Calculations on RhO(hfac)* → Rh(hfac)* + O* on Rh(211) (hfac: hexafluoroacetylacetonate) with rev-vdW-DF2 yield a Rh-O distance in the transition state (breaking bond) of 2.84 Å, a magnitude of the transition state's imaginary frequency (rigid slab) of 169 cm-1, a net Bader charge on the adsorbate in the transition state of -1.34 e and a zero-point correction to the forward barrier of -0.01 eV.